We ran r2SCAN on HSE06 geometries on Mn on Si's site in Si2N2O in Cmc21 (charge +1, spin 1, about C1 symmetry) and found that its net spin on all the Mn atoms is 1.78 electrons, its net spin on all the N atoms is 0.11 electrons, its net spin on all the O atoms is 0.04 electrons and its net spin on all the Si atoms is 0.06 electrons.